{"compound": "potassium tetraperoxoniobate(V) (K3Nb(O2)4)", "space_group": "No. 121", "system": "(100)-oriented surface", "method": "r²SCAN", "remark": "may be polar", "surface energy γ [J/m2]": 0.55}
{"compound": "ZnBe2Se3", "space_group": "Cc", "method": "G0W0 with spin-orbit coupling", "calculated band-gap energy [eV]": 4.02}
{"compound": "LaRh2Sn4", "space_group": "No. 62", "method": "r²SCAN", "E_form [eV per atom]": -0.68}
{"compound": "CdLa2Pd3", "space_group": "No. 62", "method": "r²SCAN", "K0 [GPa]": 82}
{"compound": "chalcopyrite As2BeSn", "method": "r2SCAN+rVV10", "elongation of the equilibrium crystal shape": 1.02, "flatness of the Wulff construction": 1, "proportion of the equilibrium particle surface occupied by the dominant facet type [%]": 31, "⟨γ⟩_Wulff [J/m2]": 1.015, "formation energy E_f of 5 nm NPs [eV per atom]": -0.082, "sphericity of the Wulff shape": 0.97}
{"compound": "Al3N5Sr3(10-1)", "space_group": "No. 2", "method": "r²SCAN", "surface energy γ [J/m2]": 0.94}
{"compound": "CdLi2Sb", "space_group": "No. 225", "method": "r2SCAN+rVV10", "shear modulus μ [GPa]": 12, "modulus of elasticity [GPa]": 32}
{"compound": "Ga2MgPt2(0001)", "space_group": "No. 164", "method": "r²SCAN", "surface energy γ [J/m2]": 1.21}
{"compound": "As2SeS2", "space_group": "R-3m", "method": "r2SCAN+D4", "shear modulus μ [GPa]": 24, "modulus of elasticity [GPa]": 60}
{"compound": "monoclinic lithium zirconium oxide(10-1)", "method": "r²SCAN", "surface energy γ [J/m2]": 0.97}
{"compound": "N2V3(11-23)", "space_group": "No. 167", "method": "r²SCAN", "remark": "on (11−23), with the saddle 0.50 eV below the gas", "energy barrier for dissociating gaseous H2 on the surface (r²SCAN) [eV]": 0}
{"compound": "ordered Mg0.5Hg0.5Se0.5S0.5(10-10)", "space_group": "No. 156", "method": "r2SCAN+rVV10", "surface energy γ [J/m2]": 0.44}
{"compound": "Sb3Sn(10-14)", "space_group": "No. 166", "method": "r2SCAN+rVV10", "surface energy γ [J/m2]": 0.44}
{"compound": "A15 SnTa3(321)", "method": "r²SCAN", "surface energy γ [J/m2]": 2.20}
{"compound": "BCuHg2Se4", "space_group": "No. 82", "method": "HSE", "calculated Eg^dir [eV]": 0.72, "calculated electronic band gap Eg with SOC included [eV]": 0.62}
{"compound": "BiLa3O6(110)", "space_group": "No. 73", "method": "r²SCAN", "surface energy γ [J/m2]": 0.73}
{"compound": "monoclinic digallium trisulfide", "method": "r²SCAN", "hole polaron level above the VBM [eV]": 0.62, "STH binding energy [eV]": 0.11}
{"compound": "V16Se15S", "space_group": "Fmm2", "method": "r²SCAN", "max. atomic moment [Bohr magnetons]": 2.38, "net magnetization [T]": 0.00, "ferromagnetic stabilization energy relative to the lowest competing magnetic order [meV per magnetic atom]": -241}
{"compound": "AlBiO2", "space_group": "No. 194", "method": "r²SCAN", "atomic volume [Å^3/atom]": 13.6}
{"compound": "TiPd3In", "space_group": "P4/mmm", "method": "r²SCAN", "E_form [eV per atom]": -0.58}
{"compound": "N2OS3", "space_group": "No. 9", "method": "HSE", "calculated Eg^dir [eV]": 3.14}
{"compound": "Bi2In4Se9", "space_group": "No. 11", "method": "r2SCAN+rVV10", "E_form [eV per atom]": -0.59}
{"compound": "CsO6Te2(01-15)", "space_group": "No. 166", "method": "r²SCAN", "remark": "may be polar", "surface energy γ [J/m2]": 0.73}
{"compound": "AsCuGeS", "space_group": "No. 160", "method": "r²SCAN", "atomic volume [Å^3/atom]": 20.1}